{"formula": "Mn2MoTi", "sg": "#225", "case": "j: 1.1, double counting: fixed, bands: r2scan, kelvin: 600", "xc": "r2SCAN+DMFT at 600 K with J = 1.1 eV and a fixed double counting", "smaller of the magnetic-ion shares of the valence and conduction band edge states in DMFT, taken as 0 when no gap exists or a wide band sets it [%]": 0.00}